DFT results

1. Mg2SnSiAs4 (I-4): r2SCAN+rVV10 lattice thermal conductivity along a at 300 K by the Boltzmann equation in r2SCAN 13.28 W/(m K), lattice thermal conductivity along b at 300 K by the Boltzmann equation in r2SCAN 13.28 W/(m K), lattice thermal conductivity along c at 300 K by the Boltzmann equation in r2SCAN 13.38 W/(m K), free path beyond which half of the heat is carried at 300 K by the Boltzmann equation in r2SCAN 217.9 nm, mean lattice thermal conductivity with one isotope of each element at 300 K by the Boltzmann equation in r2SCAN 13.58 W/(m K), share of the heat-carrying phonons' scattering that is by four-phonon collisions at 300 K by the Boltzmann equation in r2SCAN 10.0 %
2. K4BeAs2 (R-3m): DFT-r2SCAN lattice thermal conductivity along a at 300 K by the Boltzmann equation in r2SCAN 1.31 W/(m K), lattice thermal conductivity along b at 300 K by the Boltzmann equation in r2SCAN 1.31 W/(m K), lattice thermal conductivity along c at 300 K by the Boltzmann equation in r2SCAN 1.08 W/(m K), free path beyond which half of the heat is carried at 300 K by the Boltzmann equation in r2SCAN 12.1 nm, mean lattice thermal conductivity with one isotope of each element at 300 K by the Boltzmann equation in r2SCAN 1.24 W/(m K), share of the heat-carrying phonons' scattering that is by four-phonon collisions at 300 K by the Boltzmann equation in r2SCAN 13.9 %
3. Zn3InGaO6 (R3m): DFT-r2SCAN lattice thermal conductivity along a at 300 K by the Boltzmann equation in r2SCAN 27.89 W/(m K), lattice thermal conductivity along b at 300 K by the Boltzmann equation in r2SCAN 27.89 W/(m K), lattice thermal conductivity along c at 300 K by the Boltzmann equation in r2SCAN 14.35 W/(m K), free path beyond which half of the heat is carried at 300 K by the Boltzmann equation in r2SCAN 126.5 nm, mean lattice thermal conductivity with one isotope of each element at 300 K by the Boltzmann equation in r2SCAN 24.32 W/(m K), share of the heat-carrying phonons' scattering that is by four-phonon collisions at 300 K by the Boltzmann equation in r2SCAN 7.0 %
4. calcite-type aluminium orthoborate: DFT-r2SCAN lattice thermal conductivity along a at 300 K by the Boltzmann equation in r2SCAN 45.19 W/(m K), lattice thermal conductivity along b at 300 K by the Boltzmann equation in r2SCAN 45.19 W/(m K), lattice thermal conductivity along c at 300 K by the Boltzmann equation in r2SCAN 42.54 W/(m K), free path beyond which half of the heat is carried at 300 K by the Boltzmann equation in r2SCAN 36.6 nm, mean lattice thermal conductivity with one isotope of each element at 300 K by the Boltzmann equation in r2SCAN 44.94 W/(m K), share of the heat-carrying phonons' scattering that is by four-phonon collisions at 300 K by the Boltzmann equation in r2SCAN 3.3 %
5. Sr3GaP3 (Cmce): r2SCAN+rVV10 lattice thermal conductivity along a at 300 K by the Boltzmann equation in r2SCAN 2.29 W/(m K), lattice thermal conductivity along b at 300 K by the Boltzmann equation in r2SCAN 2.59 W/(m K), lattice thermal conductivity along c at 300 K by the Boltzmann equation in r2SCAN 2.81 W/(m K), free path beyond which half of the heat is carried at 300 K by the Boltzmann equation in r2SCAN 56.0 nm, mean lattice thermal conductivity with one isotope of each element at 300 K by the Boltzmann equation in r2SCAN 2.57 W/(m K), share of the heat-carrying phonons' scattering that is by four-phonon collisions at 300 K by the Boltzmann equation in r2SCAN 5.6 %
6. Ag2ZnSiTe4 (I-4): r2SCAN+rVV10 lattice thermal conductivity along a at 300 K by the Boltzmann equation in r2SCAN 1.15 W/(m K), lattice thermal conductivity along b at 300 K by the Boltzmann equation in r2SCAN 1.15 W/(m K), lattice thermal conductivity along c at 300 K by the Boltzmann equation in r2SCAN 1.00 W/(m K), free path beyond which half of the heat is carried at 300 K by the Boltzmann equation in r2SCAN 38.8 nm, mean lattice thermal conductivity with one isotope of each element at 300 K by the Boltzmann equation in r2SCAN 1.11 W/(m K), share of the heat-carrying phonons' scattering that is by four-phonon collisions at 300 K by the Boltzmann equation in r2SCAN 27.0 %
7. Bi3TeSe2 (P-3m1): r2SCAN+rVV10 (remark: without scattering by electrons; metallic, and in good metals electrons carry most of the heat; the lattice part leaves out scattering by electrons, so may be too high) lattice thermal conductivity along a at 300 K by the Boltzmann equation in r2SCAN 1.84 W/(m K), lattice thermal conductivity along b at 300 K by the Boltzmann equation in r2SCAN 1.84 W/(m K), lattice thermal conductivity along c at 300 K by the Boltzmann equation in r2SCAN 0.38 W/(m K), mean lattice thermal conductivity with one isotope of each element at 300 K by the Boltzmann equation in r2SCAN 1.36 W/(m K), lattice thermal conductivity in its best direction at 300 K by the Boltzmann equation in r2SCAN 1.84 W/(m K)
8. Cd3SeS2 (Cc): DFT-r2SCAN lattice thermal conductivity along a at 300 K by the Boltzmann equation in r2SCAN 7.56 W/(m K), lattice thermal conductivity along b at 300 K by the Boltzmann equation in r2SCAN 6.61 W/(m K), lattice thermal conductivity along c at 300 K by the Boltzmann equation in r2SCAN 7.42 W/(m K), free path beyond which half of the heat is carried at 300 K by the Boltzmann equation in r2SCAN 204.3 nm, mean lattice thermal conductivity with one isotope of each element at 300 K by the Boltzmann equation in r2SCAN 7.27 W/(m K), share of the heat-carrying phonons' scattering that is by four-phonon collisions at 300 K by the Boltzmann equation in r2SCAN 29.8 %
9. Ba6ZrO8 (Fm-3m): DFT-r2SCAN lattice thermal conductivity along a at 300 K by the Boltzmann equation in r2SCAN 1.80 W/(m K), lattice thermal conductivity along b at 300 K by the Boltzmann equation in r2SCAN 1.80 W/(m K), lattice thermal conductivity along c at 300 K by the Boltzmann equation in r2SCAN 1.80 W/(m K), free path beyond which half of the heat is carried at 300 K by the Boltzmann equation in r2SCAN 9.1 nm, mean lattice thermal conductivity with one isotope of each element at 300 K by the Boltzmann equation in r2SCAN 1.81 W/(m K), share of the heat-carrying phonons' scattering that is by four-phonon collisions at 300 K by the Boltzmann equation in r2SCAN 13.0 %
10. ZnBeGe2N4 (I-4): DFT-r2SCAN lattice thermal conductivity along a at 300 K by the Boltzmann equation in r2SCAN 47.36 W/(m K), lattice thermal conductivity along b at 300 K by the Boltzmann equation in r2SCAN 47.36 W/(m K), lattice thermal conductivity along c at 300 K by the Boltzmann equation in r2SCAN 57.80 W/(m K), free path beyond which half of the heat is carried at 300 K by the Boltzmann equation in r2SCAN 203.6 nm, mean lattice thermal conductivity with one isotope of each element at 300 K by the Boltzmann equation in r2SCAN 60.02 W/(m K), share of the heat-carrying phonons' scattering that is by four-phonon collisions at 300 K by the Boltzmann equation in r2SCAN 2.2 %
11. CsPrS2 (R-3m): DFT-r2SCAN lattice thermal conductivity along a at 300 K by the Boltzmann equation in r2SCAN 3.32 W/(m K), lattice thermal conductivity along b at 300 K by the Boltzmann equation in r2SCAN 3.32 W/(m K), lattice thermal conductivity along c at 300 K by the Boltzmann equation in r2SCAN 2.15 W/(m K), free path beyond which half of the heat is carried at 300 K by the Boltzmann equation in r2SCAN 19.6 nm, mean lattice thermal conductivity with one isotope of each element at 300 K by the Boltzmann equation in r2SCAN 2.94 W/(m K), share of the heat-carrying phonons' scattering that is by four-phonon collisions at 300 K by the Boltzmann equation in r2SCAN 11.9 %
12. 3R-copper(I) gallium oxide: DFT-r2SCAN lattice thermal conductivity along a at 300 K by the Boltzmann equation in r2SCAN 23.65 W/(m K), lattice thermal conductivity along b at 300 K by the Boltzmann equation in r2SCAN 23.65 W/(m K), lattice thermal conductivity along c at 300 K by the Boltzmann equation in r2SCAN 43.79 W/(m K), free path beyond which half of the heat is carried at 300 K by the Boltzmann equation in r2SCAN 134.1 nm, mean lattice thermal conductivity with one isotope of each element at 300 K by the Boltzmann equation in r2SCAN 30.92 W/(m K), share of the heat-carrying phonons' scattering that is by four-phonon collisions at 300 K by the Boltzmann equation in r2SCAN 13.3 %